Computed values

PBE0-D3(BJ)//ωB97X-D3(BJ) predicts that an intermediate in the gas-phase ligand metathesis HfCl4 + AlI3 → HfCl3I + AlClI2 (singlet state, after bond formation but before bond cleavage) (remark: not checked against measurements) has an enthalpy minus the summed enthalpies of the isolated reactants, all at 298 K of -73.0 kJ/mol.
r2SCAN-D4//ωB97X-D3(BJ) gives an intermediate in the gas-phase ligand metathesis TiF4 + AlH3 → TiHF3 + AlH2F (singlet state, after bond formation but before bond cleavage) (remark: not checked against measurements) an enthalpy minus the summed enthalpies of the isolated reactants, all at 298 K of -94.4 kJ/mol.
PW6B95-D3(BJ)//ωB97X-D3(BJ) predicts that the product complex of the gas-phase reaction Ru(C2H5)Cp(CO)2 + SiCl(OSiH3)3 → RuCpCl(CO)2 + Si(OSiH3)3(CH2CH3) (singlet; second reactant: a molecular model of a chloride; surface modeled: silica) (remark: not checked against measurements) has an enthalpy minus the summed enthalpies of the isolated reactants, all at 298 K of -38.5 kJ/mol.
PBE0-D3(BJ)//ωB97X-D3(BJ) gives the post-reaction complex for the gas-phase ligand metathesis RhCl(PF3)2 + Zn(C2H5)2 → Rh(C2H5)(PF3)2 + Zn(C2H5)Cl (S = 0) (remark: not checked against measurements) an enthalpy minus the summed enthalpies of the isolated reactants, all at 298 K of -168.0 kJ/mol.
PW6B95-D3(BJ)//ωB97X-D3(BJ) predicts that the initial complex formed between MoF5 and SiCl2 in the gas phase en route to the insertion product Mo(SiCl2F)F4 (doublet state) (remark: not checked against measurements) has an enthalpy minus the summed enthalpies of the isolated reactants, all at 298 K of -95.3 kJ/mol.
PW6B95-D3(BJ)//ωB97X-D3(BJ) gives the reactant complex of the gas-phase ligand exchange MoO2Br2 + AlI3 → MoO2BrI + AlBrI2 (singlet) (remark: not checked against measurements) an enthalpy minus the summed enthalpies of the isolated reactants, all at 298 K of -86.4 kJ/mol.
ωB97M-V//ωB97X-D3(BJ) gives the reactant complex of the gas-phase reaction HfCpCl3 + HOSiH2OSiH2OH → Hf(OSiH2OSiH2OH)CpCl2 + HCl (singlet; second reactant: a molecular model of a pair of neighbouring silanols; surface modeled: silica) (remark: not checked against measurements) an enthalpy minus the summed enthalpies of the isolated reactants, all at 298 K of -96.3 kJ/mol.
PW6B95-D3(BJ)//ωB97X-D3(BJ) gives the reactant complex of the gas-phase ligand exchange SiH3N(CH3)2 + Al(CH3)3 → SiH3CH3 + Al(N(CH3)2)(CH3)2 (S = 0) (remark: not checked against measurements) an enthalpy minus the summed enthalpies of the isolated reactants, all at 298 K of -91.6 kJ/mol.
PBE0-D3(BJ)//ωB97X-D3(BJ) predicts that the reactant complex of the gas-phase ligand exchange Ru(C2H5)Cp(CO)2 + AlCl3 → Ru(C2H5)Cl(CO)2 + AlCpCl2 (S = 0) (remark: not checked against measurements) has an enthalpy minus the summed enthalpies of the isolated reactants, all at 298 K of -60.6 kJ/mol.
r2SCAN-D4//ωB97X-D3(BJ) gives the product complex (PC) for the abstraction GaF3(g) + SiH3(g) → GaF2(g) + SiH3F(g) (doublet state) (remark: not checked against measurements) an enthalpy minus the summed enthalpies of the isolated reactants, all at 298 K of -148.6 kJ/mol.
r2SCAN-D4//ωB97X-D3(BJ) predicts that the product complex of the gas-phase reaction CoCp(CO)2 + Si(CH3)(OSiH3)3 → Co(CH3)(CO)2 + Si(OSiH3)3(cyclo[CHCHCHCHCH]) (singlet; second reactant: a molecular model of a methyl; surface modeled: a low-k organosilicate) (remark: not checked against measurements) has an enthalpy minus the summed enthalpies of the isolated reactants, all at 298 K of 120.7 kJ/mol.
r2SCAN-D4//ωB97X-D3(BJ) gives the product complex (PC) for the abstraction TiF4(g) + SiCl3(g) → TiF3(g) + SiCl3F(g) (doublet state) (remark: not checked against measurements) an enthalpy minus the summed enthalpies of the isolated reactants, all at 298 K of -64.0 kJ/mol.